First-principles data

Task: estimate the PBE+D3 result for ordered In0.5Al0.5P (space group F-43m) (remark: doubtful: it includes the strain energy of another functional's geometry).
Answer: ΔE relative to the P-4m2 configuration 15.19 meV atom⁻¹